AlVO4 (F-43m) by HSE06 hybrid DFT -> cell volume per atom 20.8 Å³/atom